Computed values

AlCrVS4 (Pmc21), element: Cr / r²SCAN+U (U by linear response) / band gap by r2SCAN+U, with its own U and no V: 1.78 eV
Lu4AsP3 (R-3m) / r2SCAN meta-GGA / density: 8.39 g/cm³ / energy above competing phases: 3 meV/atom / cohesive energy: 5.56 eV/atom / states at Fermi level: 0.09 per eV per atom